DFT results

With RPBE at r2SCAN's lattice, we obtain for C_{Si} in β-CSi (3C, q = 0, Td) an average C–C bond length over 4 bonds to the defect C of 1.670 Å.